Calculated properties

monoclinic KSbO₂ [#15]; r2SCAN meta-GGA; average volume per atom: 18.8 A^3/atom
chalcopyrite AgGaTe₂, (110) face; r2SCAN meta-GGA; surface energy σ: 0.28 J/m²
CsCl-type CaTl [#221]; r2SCAN meta-GGA; mass per unit volume: 7.09 g/cm³; decomposition energy ΔEd (compound minus competing phases): -66 meV/atom; cohesive energy of the solid: 2.62 eV atom⁻¹; density of states at the Fermi level: 0.44 per eV per atom
monoclinic Nb₂PdSe₆ [#12]; r2SCAN meta-GGA; bulk modulus: 30 GPa